Calculated properties

crystal & symmetry & theory & mean interband ε2 from 800 to 2500 nm \\
\hline
Ti$_{2}$Ir$_{3}$In & P4/mmm, No. 123 & r²SCAN & 32 \\
TiNb$_{2}$Ir$_{5}$ & Pbam, No. 55 & r²SCAN & 49 \\
CaMn3Ge2 & P63/mmc & r²SCAN & 18 \\
CaLa$_{5}$Se$_{6}$ & C2/m, No. 12 & r2SCAN+rVV10 & 6.9 \\
Y$_{2}$Pd$_{3}$ & Cmce, No. 64 & r²SCAN & 34 \\
WCrCoIr & Pmmm & r²SCAN & 38 \\
Au$_{7}$In$_{3}$ & P$\bar{3}$c1, No. 165 & r²SCAN & 49 \\
Sr$_{3}$NiGa$_{10}$ & Pmmm, No. 47 & r²SCAN & 30 \\
BaZn$_{2}$AlSn & I4mm, No. 107 & r²SCAN & 24 \\
Cu3Pd3Se8 & R-3m & r²SCAN & 26 \\
Ta$_{2}$NbAl$_{2}$ & P4/mbm, No. 127 & r²SCAN & 33 \\
TiAlSi & Cmcm & r²SCAN & 25 \\
Zr$_{4}$InAl & C2/m, No. 12 & r²SCAN & 39 \\
CuAu9In2 & P4/mmm & r²SCAN & 18 \\
MgPtAl & P$\bar{6}$2m, No. 189 & r²SCAN & 52 \\
Nb2Ru5AlSi2 & P4/mbm & r²SCAN & 26 \\